compound; system; functional; Al-As bond distance (bond to the leaving group) [Å]; magnitude of the imaginary vibrational frequency [cm-1]
third saddle point on the path for oxidation of the Al-As bond of the AlCl2(H2O)-AsH2 cluster (AlAs model) by H2O2 in water; "3 further explicit waters, etchant at 1 mol/L, multistep oxidation; at this point: 2 H transfers"; B3LYP-D4/C-PCM; 2.753; 252